Calculations on the inner-shell 1s electrons of N atoms in Ti2AlN MAX phase (reference: TiN, in space group 225) with r2SCAN yield a binding energy from the Fermi level of 397.35 eV, a binding energy shift of 0.18 eV, an initial state part of the shift of 0.04 eV and a screening part of the shift of 0.14 eV. With r2SCAN, we obtain for the inner-shell 3d electrons of In atoms in rock-salt InTe (reference: indium, in space group 139) a binding energy from the Fermi level of 444.16 eV, a binding energy shift of 0.26 eV, an initial state part of the shift of 0.19 eV and a screening part of the shift of 0.08 eV. Calculations on the inner-shell 2p3/2 electrons of Sc atoms in orthorhombic Al3 Ni4 Sc2 [Cmce] with HSE06 yield a binding energy from the Fermi level of 398.40 eV. With HSE06, we obtain for the inner-shell 2p3/2 electrons of Al atoms in Al a binding energy from the Fermi level of 72.85 eV. With r2SCAN, we obtain for the inner-shell 2p electrons of Ca atoms in pyrochlore Ca2Ir2O7 (reference: calcium, in space group 225) a binding energy from the Fermi level of 343.47 eV, a binding energy shift of -2.73 eV, an initial state part of the shift of -4.62 eV and a screening part of the shift of 1.89 eV. Calculations on the O 1s core level of Sr2MoO4 [Immm] (reference: IrO2, in space group 136) with r2SCAN yield a binding energy from the Fermi level of 529.78 eV, a binding energy shift of -0.22 eV, an initial state part of the shift of -0.77 eV and a screening part of the shift of 0.55 eV. Calculations on the inner-shell 2p electrons of P atoms in monoclinic Ir3 La1 P2 [C2/m] (reference: CoP, in space group 62) with r2SCAN yield a binding energy from the Fermi level of 129.81 eV, a binding energy shift of 0.31 eV, an initial state part of the shift of 0.13 eV and a screening part of the shift of 0.18 eV. With HSE06, we obtain for the Ba 3d5/2 core level of BaNb4O6 [P4/mmm] a binding energy from the Fermi level of 776.38 eV.